{"compound": "L21 ScCu2In", "method": "DFT-PBEsol", "minimum optical phonon frequency ω_min at the Γ point (imaginary modes negative) [cm^-1]": 119.4}
{"compound": "francium silver fluoride (FrAgF5)", "space_group": "C2/m", "method": "DFT (r2SCAN)", "minimum optical phonon frequency ω_min at the Γ point (imaginary modes negative) [cm^-1]": 49.32}